Simulation summary

Formula & Functional & Result \\
\hline
fcc copper (111) on top of β-BeO$_2$H$_2$ (101) & r²SCAN+rVV10 & shortest nearest-neighbor distance across the interface 2.03 angstrom; interfacial dipole 1.53 eV \\
Pm-3m TiRu(100) on P42/mnm FeF2(110) & r²SCAN+rVV10 & shortest nearest-neighbor distance across the interface 1.97 angstrom \\
cubic vanadium nitride (100) on top of rhombohedral RbErS$_2$ (0001) & r²SCAN+rVV10 & shortest nearest-neighbor distance across the interface 3.08 angstrom; interfacial dipole 2.03 eV \\
cubic nickel monoaluminide (110) on top of rhombohedral Ba$_3$As$_2$O$_8$ (01$\bar{1}$2) & r²SCAN+rVV10 & shortest nearest-neighbor distance across the interface 1.92 angstrom; interfacial dipole 2.68 eV \\